DFT (r2SCAN) gives a sheet of CrCl3 a mean in-plane Young's modulus of the sheet of 39.18 N/m and a largest spin moment on one atom of 2.961 μB. DFT (r2SCAN) gives a 2D sheet of InGaCl6 a mean in-plane Young's modulus of the sheet of 24.72 N/m.